compound	space group	case	theory	remark	result	experiment
cristobalite SiO2	P4_12_12	(101) slab, top layer O, then SiO, from the bulk band edges	r2SCAN meta-GGA	-	E_vac − E_VBM 7.74 eV	SiO2 (amorphous): ionisation energy 9.4 eV
monoclinic VP2O7	P2_1	(001) slab, top layer O (out of PO2), then PO (out of PO2) and O	r2SCAN+U	-	change in distance of the outermost O atoms from the slab midplane on relaxation 0.08 angstrom	-
orthorhombic Ru4Si3	Pnma	(001) slab, top layer RuSi, then RuSi and Ru	r2SCAN meta-GGA	-	change in distance of the outermost Si atoms from the slab midplane on relaxation -0.14 angstrom; change in distance of the outermost Ru atoms from the slab midplane on relaxation -0.31 angstrom	-
CdZnGe2P4	I-4	Ge on Zn's site	r2SCAN with HSE06 band edges	-	no-phonon line energy for electron trapping by the defect in charge state +2 0.95 eV; reorganization energy for electron capture by the q = +2 defect 0.21 eV; average phonon energy ⟨ħω⟩ for electron trapping at a defect of charge +2 28 meV; lower limit on the Huang–Rhys factor for electron capture by a center of charge +2 7.7; classical energy barrier to non-radiative electron capture by the defect in charge state +2 0.64 eV; peak emission energy Eem for electron capture at charge +2 (if radiative) 0.74 eV	-
chalcopyrite CdSnP2	I-42d	Li replacing Cd	HSE06 hybrid DFT	-	acceptor ionization energy (0/-1) 0.03 eV; (0/-1) level's depth below the conduction band minimum 1.17 eV	-
monoclinic KCrF3	-	(010) slab, top layer a half layer of K, then F	r2SCAN+U	-	atom-projected moment m of the Cr atoms closest to the surface 3.02 μ_B	-
monoclinic YIn3S6	P2_1/m	missing In atom, site multiplicity 2, Wyckoff letter e, coordinates 0.6 0.25 0.17	HSE06 hybrid DFT	further charges may be stable	(+1/-3) level relative to the valence band maximum 1.06 eV; (+1/-3) level's depth below the conduction band minimum 0.91 eV	-
monoclinic Sr2Cu2ZrSe5	C2/m	(20-1) slab, top layer a half layer of ZrSe2, then Cu, from the bulk band edges	r2SCAN meta-GGA	-	E_vac − E_VBM 5.35 eV	-